[r2SCAN] WReCoB2 (space group Imm2): density = 15.01 g/cm³, energy above competing phases = 10 meV/atom, cohesive energy = 6.88 eV/atom, states at Fermi level = 0.44 per eV per atom
[r2SCAN] ZnBeO2 (space group I-42d): lattice thermal conductivity in its best direction at 300 K by the Boltzmann equation in r2SCAN = 28.20 W/(m K), rise in the lattice thermal conductivity in r2SCAN at 300 K with one isotope of each element = 5.8 %
[r2SCAN] A15 V3Ni(221): surface energy = 2.89 J/m2
[r2SCAN] La3RhSn (space group Pnma), wavelength: 633, thickness: 10: mean absorption of a small sphere in water from 400 to 700 nm = 16.7 μm² per μm³, mean absorption of a small sphere in water from 700 to 1350 nm = 5.8 μm² per μm³, mean ε2 of the transitions between bands from 800 to 2500 nm = 25.0
[r2SCAN] Ti3N2 (space group Immm): shear modulus = 132 GPa, Young's modulus = 330 GPa
[r2SCAN] Gd2ZrO5 (space group C2/c) (remark: without LO-TO splitting): top optical phonon = 726 cm-1
[Boltzmann equation in r²SCAN] Suzuki-type Na6MgCl8: share of the lattice thermal conductivity that is tunnelling between modes at 300 K by the Boltzmann equation in r2SCAN = 25.64 %, ratio of the best direction's lattice thermal conductivity to the worst's at 300 K by the Boltzmann equation in r2SCAN = 1.00, lattice thermal conductivity in its worst direction at 300 K by the Boltzmann equation in r2SCAN = 1.62 W/(m K), mean width of the phonons, as a share of their frequency, at 300 K by the Boltzmann equation in r2SCAN = 4.03 %, mean lattice thermal conductivity in r2SCAN at 300 K = 1.6 W/(m K)
[HSE06] kesterite Ag2ZnGeS4: least vertical distance from the electrons' band to the next, near its edge, in HSE06, up to 5 eV = 1.48 eV
[linear response in r²SCAN] Cu7Ag (space group Pmmm): electron-phonon coupling λ in r2SCAN, with any correction for spin-orbit coupling = 0.13
[r²SCAN with the coupling to phonons] Nd2Zn2Ga3 (space group Cmcm), spin-orbit: if heavy: Sommerfeld coefficient γ in r2SCAN, with any correction for spin-orbit coupling = 12.12 mJ/(mol K²)
[r²SCAN+DMFT at 600 K with a fixed double counting, paramagnetic] tetragonal spinel cupric chromite, double counting: fixed, kelvin: 600: paramagnet's largest lasting local moment along one axis by DMFT = 2.90 μB
[r2SCAN] In6IrO12 (space group R-3) (remark: without scattering by spins): lattice thermal conductivity along a at 300 K by the Boltzmann equation in r2SCAN = 3.36 W/(m K), lattice thermal conductivity along b at 300 K by the Boltzmann equation in r2SCAN = 3.36 W/(m K), lattice thermal conductivity along c at 300 K by the Boltzmann equation in r2SCAN = 4.64 W/(m K), mean lattice thermal conductivity with one isotope of each element at 300 K by the Boltzmann equation in r2SCAN = 3.79 W/(m K), lattice thermal conductivity in its best direction at 300 K by the Boltzmann equation in r2SCAN = 4.64 W/(m K)